| Compound | System | Method | Remark | Result |
|---|---|---|---|---|
| silanol-terminated SiO2 (α-cristobalite, (101) face) with 4.9 single ≡Si–OH sites per nm² | surface O atom (bonded to Si, and to W of the adsorbate; 0.4 Å below the adsorbate-free surface's top heavy atom) beside the adsorbed product of the step O-WCl3(OH)* + H2O → O-WCl2(OH)2* + HCl (earlier: WCl5 binds at O-H and loses Cl as HCl, then H2O replaces the grafted group's Cl with OH, releasing HCl), surface coverage 0.61 nm⁻² | r²SCAN ΔSCF on r²SCAN+rVV10 geometries | its lab check passed, but had no case like this; the product may have lower forms | O 1s BE (vs. E_vac of the adsorbate-free surface, one-point calibration to experiment) 537.52 eV; O 1s relative binding energy (substrate line set to zero) -0.45 eV; initial-state component of the O 1s binding energy shift with respect to the substrate line 0.47 eV; O 1s final-state shift vs. the substrate line -0.92 eV |
| amorphous indium gallium zinc oxide with an atomic ratio of In:Ga:Zn = 1:3:6 | Zn atom (bonded to 4 O; 3.69 Å from the defect) at an O vacancy holding two H (charge +2; as one H on metal and a hydroxyl; the missing O was bonded to 4 Zn; nearest metals Zn at 1.8 Å, Zn at 2.1 Å, Zn at 2.7 Å, Zn at 2.9 Å and Ga at 3.5 Å) | HSE06 on r²SCAN geometries | such values missed their lab check; a learned potential made the glass | nuclear quadrupole coupling constant C_Q of ⁶⁷Zn 26.9 MHz |